First-principles data

compound	symmetry	case	functional	theoretical bandgap [eV]
Ta3VO10	Pm	-	GLLB-SC	2.8
rhombohedral TiHf2Se6	R-3	+1.2% uniaxial deformation along [11-20]	PBE+D3(BJ)	0.0
monoclinic NbVO5	Pm	-	GW (G₀W₀@PBEsol)	2.3
orthorhombic Si2CN4	Aea2	-1.2% isotropic strain within the (001) plane	GLLB-SC	7.2